With GGA-PBEsol, we obtain for a (100)-oriented surface of Ti-Au-Al compound TiAuAl in I4mm (8.8 Å film) a density of states within about 0.2 eV of the Fermi energy of 0.838 states/eV per atom. Calculations on a (10$\bar{1}$0)-oriented surface of Y-Co-Ga compound YCoGa in P$\bar{6}$2m (17.9 Å film) with SOGGA yield a density of states within about 0.2 eV of the Fermi energy of 0.839 states/eV per atom.